First-principles data

IrPd2Te6 in P-31m, neutral vacant Te site (Va_{Te}), 27-atom cell by DFT-HSE06 -> density of states within about 0.4 eV of the Fermi level 0.328 states/eV per atom
HfAg3S4 in P-43m, neutral Ag-on-Hf antisite defect (Ag_{Hf}), 32-atom cell by DFT-r2SCAN -> density of states within about 0.4 eV of the Fermi level 0.679 states/eV per atom
Zr2NbPt9 in P4/mmm by r2SCAN+rVV10 (remark: doubtful: the average over energy may be far from the value at the Fermi level itself, and can even change the other way) -> density of states within about 0.4 eV of the Fermi level 0.630 states/eV per atom
TiFeAs in P-62m by mBEEF (remark: doubtful: the cell isn't fully relaxed) -> density of states within about 0.4 eV of the Fermi level 0.679 states/eV per atom
Ir5AuZn6 in Immm, neutral Au-on-Ir antisite defect (Au_{Ir}) (site 3 of 3), 24-atom cell by DFT-r2SCAN -> density of states within about 0.4 eV of the Fermi level 0.328 states/eV per atom
ordered Hf0.2Ti0.8Te2 in P-3m1, S substitutional on Te (S_{Te}) (site 5 of 5), 1 in 30 by rVV10 -> density of states within about 0.4 eV of the Fermi level 0.548 states/eV per atom
TaNbC in P3m1, neutral Ta vacancy, 27-atom cell by optPBE-vdW -> density of states within about 0.4 eV of the Fermi level 0.489 states/eV per atom
Hf4NiGe4 in C2/m, W substitutional on Hf (W_{Hf}) (14-fold site), 1 in 12 by optB88-vdW -> density of states within about 0.4 eV of the Fermi level 0.417 states/eV per atom